| Compound | Space group | Method | Result | experiment |
|---|---|---|---|---|
| Co3Fe2Sc | P6/mmm, hexagonal | DFT-r2SCAN | density 6.89 g/cm³; energy above competing phases 99 meV/atom; cohesive energy 4.74 eV/atom; states at Fermi level 0.49 per eV per atom | - |
| Cs2C2O5 | P21 | DFT-r2SCAN | density 3.75 g/cm³; cohesive energy 5.18 eV/atom | - |
| sulvanite copper niobium sulfide | - | DFT-r2SCAN | density 4.14 g/cm³; energy above competing phases -60 meV/atom; cohesive energy 4.46 eV/atom | - |
| Cu3O12Ru4 | P-1, triclinic | DFT-r2SCAN | density 6.47 g/cm³; energy above competing phases 85 meV/atom; cohesive energy 4.67 eV/atom; states at Fermi level 0.09 per eV per atom | - |
| Be4C3W | P63/mmc, hexagonal | DFT-r2SCAN | density 7.03 g/cm³; energy above competing phases 18 meV/atom; cohesive energy 5.99 eV/atom | - |
| CdCoO6Tc2 | R3, rhombohedral | r2SCAN+U | density 6.89 g/cm³; energy above competing phases 34 meV/atom | - |
| SiO2 | Pmc21 | DFT-r2SCAN | density 1.99 g/cm³; energy above competing phases 14 meV/atom; cohesive energy 6.46 eV/atom | SiO2 (hexagonal quartz-like): density 2.65 g/cm³; SiO2 (phase not stated): cohesive energy 1861.3 kJ/mol (atomization enthalpy from thermochemical formation enthalpies) |
| TlTcO4 | I41/a | DFT-r2SCAN | density 5.66 g/cm³; energy above competing phases -123 meV/atom; cohesive energy 4.75 eV/atom | - |
| calcium metatantalate | Pmc21, orthorhombic | DFT-r2SCAN | density 7.12 g/cm³; energy above competing phases 28 meV/atom; cohesive energy 7.16 eV/atom | - |
| GdNiC2 | Amm2 | DFT-r2SCAN | density 8.02 g/cm³; energy above competing phases -79 meV/atom; cohesive energy 6.36 eV/atom; states at Fermi level 0.30 per eV per atom | - |
| AgAuLa | C2/m, monoclinic | DFT-r2SCAN | density 10.22 g/cm³; energy above competing phases 20 meV/atom; cohesive energy 4.02 eV/atom; states at Fermi level 0.81 per eV per atom | - |
| KTcAuH9 | Imm2 | DFT-r2SCAN | density 3.91 g/cm³; energy above competing phases 77 meV/atom; cohesive energy 2.70 eV/atom | - |
| BBeCo | Cmcm, orthorhombic | DFT-r2SCAN | density 5.64 g/cm³ | - |
| F6PdZn | R-3, rhombohedral | DFT-r2SCAN | density 4.91 g/cm³; energy above competing phases -79 meV/atom; cohesive energy 3.26 eV/atom | density 4.9 g/cm³ (LiSbF6 type, X-ray) |
| H2MnNiO4 | P21, monoclinic | r2SCAN+U | density 4.84 g/cm³; energy above competing phases 23 meV/atom | - |
| copper(I) iodide | C2/m, monoclinic | vdW-DF-cx | density 5.94 g/cm³; energy above competing phases 80 meV/atom | CuI (cubic, F-43m): density 5.67 g/cm³ (298 K) |